4H-silicon carbide, Fᵢ–F_C, 4H, defect at C(k), charge state +1 with S = 1/2, symmetry close to C1 by DFT-HSE06 (remark: probably depends on the cell's size) -> integrated spin density summed over all C sites 0.21 electrons, integrated spin density summed over all F sites 0.06 electrons, integrated spin density summed over all Si sites 0.73 electrons